DFT results

We ran r2SCAN+D3(BJ) on Al₃Ga₅Te₃Se₅ [P3m1] (+1.2% shear strain between [11-20] and [1-100]) and found that its m_h* (harmonic average over directions) is 0.300 m_0, its energy difference ΔE with respect to the unstrained lattice is 0.377 meV per atom and its shear stress τ is 0.411 GPa.
When M'-TaLuO₄ [P2/c] is calculated with r2SCAN meta-GGA, the m_h* (harmonic average over directions) is 2.019 m_0.